Calculated properties

We ran r2SCAN+U+rVV10 on CoCs3I5 (space group Pnma) and found that its enthalpy of formation is -1.33 eV atom⁻¹.

We ran r2SCAN on Sc4MgSe5 (space group I4/m) and found that its enthalpy of formation is -1.70 eV atom⁻¹.